Q: What does PET-MAD-S 1.6 (machine-learned potential) give for ordered Sc0.5Al0.5N in No. 123 (+1.6% (001) biaxial strain, out-of-plane dimension fixed) (remark: without LO-TO splitting)?
A: The highest optical phonon frequency at Γ is 637 cm^-1.